Calculated properties

As2O3 (P21), sheet, 1 layer by MACE-MPA-0+D3(BJ) (machine-learned potential) -> ΔEf -1.25 eV atom⁻¹
tetragonal BaGe3 (I4/mmm) by WC (remark: doubtful: it includes the strain energy of another functional's geometry) -> ΔEf -0.43 eV atom⁻¹
MgSc3Zn (Cmcm) by DFT-r2SCAN -> ΔEf -0.15 eV atom⁻¹
monoclinic ordered Hg0.2Zn0.8S0.4Te0.6 (Cm) by DFT-HSE06 -> ΔEf -0.61 eV atom⁻¹
trigonal ordered Mg0.5Hg0.25Zn0.25S (P3m1) by SG4 (remark: doubtful: it includes the strain energy of another functional's geometry) -> ΔEf -0.85 eV atom⁻¹
trigonal Ba3RuSb2O6 (P-3m1) by DFT-r2SCAN -> ΔEf -1.90 eV atom⁻¹
hexagonal thulium trihydride (P63/mmc) by DFT-r2SCAN (remark: doubtful: it includes the strain energy of another functional's geometry) -> ΔEf -0.65 eV atom⁻¹
Ba2Ge2AsP3 (C2) by MACE-MPA-0 (machine-learned potential) -> ΔEf -0.57 eV atom⁻¹
monoclinic In2B4SbAs5 (Cm) by DFT-HSE06 (remark: doubtful: it includes the strain energy of another functional's geometry) -> ΔEf 0.16 eV atom⁻¹
Tl2CS3 (C2/c) by DFT (LDA) (remark: doubtful: it includes the strain energy of another functional's geometry) -> ΔEf -0.07 eV atom⁻¹ [experimental value: Tl2CS3 (phase not stated): formation enthalpy -87.9 kJ/mol (298 K)]
orthorhombic Cd6S5Se (C222) by r²SCAN+D3(BJ)-ATM -> ΔEf -0.83 eV atom⁻¹
orthorhombic Zr4C2NO (Cmmm) by BEEF-vdW -> ΔEf -1.58 eV atom⁻¹
ZnGaAlO4 (Imma) by BLYP (remark: doubtful: it includes the strain energy of another functional's geometry) -> ΔEf -2.21 eV atom⁻¹
rhombohedral BaPdAg2In4 (R-3m) by DFT-PBEsol -> ΔEf -0.31 eV atom⁻¹
rhombohedral ordered CdAl0.75Ga0.25AsS (R3m) by DFT-PBEsol -> ΔEf -0.55 eV atom⁻¹
monoclinic Pd3Au2SnAs2 (Cm) by DFT-r2SCAN (remark: doubtful: it relaxed to a cell whose proportions differ from the given one's by over 8%) -> ΔEf -0.19 eV atom⁻¹
orthorhombic cesium selenide (Fdd2) by DFT-HSE06 (remark: doubtful: it includes the strain energy of another functional's geometry) -> ΔEf -1.09 eV atom⁻¹
monoclinic ordered Cd0.6Zn0.4Te0.2Se0.8 (Cm) by WC -> ΔEf -0.50 eV atom⁻¹
monoclinic Na2Cu2CrTe4 (C2/m) by DFT-PBEsol -> ΔEf -0.36 eV atom⁻¹
monoclinic Mg2HfO4 (C2/m) by DFT-r2SCAN -> ΔEf -3.24 eV atom⁻¹
Ni3Cu2Al3 (P-1) by r²SCAN-L (remark: doubtful: it includes the strain energy of another functional's geometry) -> ΔEf -0.39 eV atom⁻¹
orthorhombic MgAs2 (Cmce) by PET-OMAD-S (machine-learned potential) -> ΔEf -0.31 eV atom⁻¹
trigonal IrRh6Co7 (P3m1) by PET-OMat-S (machine-learned potential) -> ΔEf 0.05 eV atom⁻¹
Sc2Ag3 (I4/mmm) by PET-OMat-S (machine-learned potential) -> ΔEf -0.28 eV atom⁻¹